Computed values

formula & system & theory & remark & log10 of the uptake rate on TiN(100) over that on HfO2 (250 °C) & log10 of the uptake rate on TiN(100) over that on HfO2 (400 °C) & log10 of the uptake rate on TiN(100) over that on HfO2 (550 °C) \\
\hline
bare TiN(100) versus amorphous HfO2 with 6.7 OH per nm² & initial uptake of MoO2Cl2 after the inhibitor 3-hexyne (100 Pa; a layer with a one-molecule gap in each cell wherever it stays), precursor at 10 Pa & transition-state theory on r2SCAN+rVV10 (no better than guessing on published processes) & this method missed its lab check on sticking probabilities; first steps on ideal surfaces, not a film's selectivity; one patch of a glass that a learned potential made; this approach missed its lab check on selectivity; uptake on TiN(100) is rough & 0.0 & 0.0 & 0.0 \\